Simulation summary

An Au interstitial defect in gallium nitride (charge 0, spin 1/2, about C1 symmetry, nucleus: Ga with 4 N at 1.93 to 1.96 Å, 3.46 Å from the atom with the most spin) was studied in HSE (remark: the isotropic part lacks core polarization), where its isotropic ⁶⁹Ga hyperfine coupling a equals 91.9 MHz and its axial ⁶⁹Ga hyperfine coupling b (A∥ = a + 2b) equals 4.34 MHz.